Computed values

Calculations on CuFe₈Ga₇Te₈O₄₈ [P312] with HSE06 yield a calculated band gap of 2.9 eV.

Calculations on fcc palladium with r2SCAN+rVV10 yield a calculated band gap of 0.0 eV. When Pd (Fm-3m) is measured, the band gap is 0 eV (a metal, no gap).

Calculations on CuIn₂AsSe₂ [I4̄m2] with HSE06 yield a calculated band gap of 0.5 eV.

With r2SCAN, we obtain for Ca₂AlF₇ [Pnma] a calculated band gap of 8.2 eV.

With r2SCAN, we obtain for ReSbO₆ [Fm3̄m] a calculated band gap of 2.1 eV.

Calculations on SrGa₄O₇ [C2/c] with HSE06 yield a calculated band gap of 4.3 eV.

Calculations on Pb15Zr16VO48 [P1] with r2SCAN yield a calculated band gap of 1.3 eV.

Calculations on Pb₁₅RuTe₂₄ [P1] with HSE06 yield a calculated band gap of 0.8 eV.

Calculations on K7NaCa8Bi8Cl48 [P-3] with HSEsol yield a calculated band gap of 5.1 eV.

Calculations on Ag8In8AsTe7Se8 [C2] with HSEsol yield a calculated band gap of 0.0 eV.

Calculations on Ba₂SrTeO₆ [R3̄] with HSE06 yield a calculated band gap of 5.3 eV.

Calculations on barium zincate (BaZnO₂) [Cmcm] with DD-r2SCANH with spin-orbit coupling yield a calculated band gap of 5.0 eV.

Calculations on Sr₇Hg₈CdS₁₆ [P1̄] with HSEsol yield a calculated band gap of 2.9 eV.

With r2SCAN+rVV10, we obtain for GaSiO3 [C2/c] a calculated band gap of 3.5 eV.

Calculations on Ba₂NpMoO₆ [I4/m] with r2SCAN yield a calculated band gap of 0.0 eV.

With r2SCANh, we obtain for Be16Si15CAs16P16 [P1] a calculated band gap of 1.8 eV.

With DD-r2SCANH with spin-orbit coupling, we obtain for stannite CZGS a calculated band gap of 1.7 eV. Measurements on Cu2ZnGeS4 (I-42m) find a band gap of 2.25 eV (stannite, 300 K, direct).

Calculations on Ti₂Sn [P6̄2m] with r2SCANh yield a calculated band gap of 0.0 eV.

Calculations on ScTaRu₂ [Fm3̄m] with PBEsol yield a calculated band gap of 0.0 eV.

Calculations on Ag2CdSiTe3Se [Cm] with HSE06 yield a calculated band gap of 1.1 eV.

With r2SCAN, we obtain for CoAl₂Si₂ [C2/m] a calculated band gap of 0.0 eV.

Calculations on La2MgSnO6 [P21/c] with r2SCAN+rVV10 yield a calculated band gap of 4.9 eV.

Calculations on Mg₆HfS₈ [Fm3̄m] with HSE06 yield a calculated band gap of 3.4 eV.

With r2SCAN, we obtain for Pd₂AuHg [Fm3̄m] a calculated band gap of 0.0 eV.